First-principles data

EuGeLi2S4 (100) [#121] (6.5 Å film) was studied in PBEsol, where its magnetization M equals 0.88 μB per atom.